Calculated properties

| formula | symmetry | method | ρ [g/cc] | signed distance to the hull of all other phases (positive above) [meV atom⁻¹] | E_coh [eV atom⁻¹] |
|---|---|---|---|---|---|
| MgB₂O₄ (magnesium metaborate) | No. 15 | DFT-r2SCAN | 2.87 | 18 | 6.38 |
| Ca₂Mg₃CdNiS₇ | No. 1 | DFT-r2SCAN | 3.40 | 85 | 4.07 |